{"formula": "Y₃Ru₂Sn₃", "sg": "C2/m, No. 12", "xc": "r2SCAN meta-GGA", "intensity reflection coefficient at 450 nm [%]": 49, "intensity reflection coefficient at 550 nm [%]": 52, "intensity reflection coefficient at 633 nm [%]": 53, "intensity reflection coefficient at 650 nm [%]": 53}
{"formula": "Ag₂TeS₃", "sg": "Cc, No. 9", "xc": "HSE06 hybrid DFT", "computed minimum direct band gap [eV]": 2.27, "computed band gap with SOC [eV]": 2.23, "computed lowest direct bandgap including spin-orbit interaction [eV]": 2.23}
{"formula": "Mn₃C (trimanganese carbide)", "sg": "Cmcm, No. 63", "xc": "r2SCAN meta-GGA", "average Bader volume per Mn atom [Å^3]": 10.9, "average Bader volume per C atom [Å^3]": 9.8}
{"formula": "Sr₂CaSn₆", "sg": "C2/m, No. 12", "xc": "r2SCAN meta-GGA", "σ_abs/V for a small spherical nanoparticle in water at λ = 400–700 nm [μm²/μm³]": 13, "σ_abs/V for a small spherical nanoparticle in water at λ = 700–1350 nm [μm²/μm³]": 3.8}